Calculated properties

Formula  Symmetry  System  Method  Remark  Isotropic ²⁷Al HFCC [MHz]  ²⁷Al dipolar hyperfine coupling b (A_∥ = a_iso + 2b) [MHz]
theta-Al2O3  C2/m  vacancy of O, charge +1, spin 1/2, on the O site with 3 Al at a mean 1.83 Å, about Cs symmetry, nucleus: Al with 5 O at 1.84 to 1.97 Å, 3.43 Å from the atom with the most spin, mean of 2 alike  HSE  this charge is never the stable one; the isotropic part lacks core polarization  42.5  5.89